DFT results

With r2SCAN+rVV10//rev-vdW-DF2, we obtain for the decomposition of surface-bound CH3CH2I to surface-bound CH3CHI and H on Ir(111) with 2.9 coadsorbed PF3 per nm² (simulation cell of 1.03 nm² in the surface plane) (remark: not checked against measurements; an adsorbed state may be short-lived) a reaction energy for separately adsorbed reactants and products of 0.07 eV.
With optB88-vdW//rev-vdW-DF2, we obtain for the reaction Rh(CO)2* → Rh(CO)* + CO* on Rh(100) (remark: this method puts whole depositions too far uphill) a reaction energy for separately adsorbed reactants and products of 0.18 eV.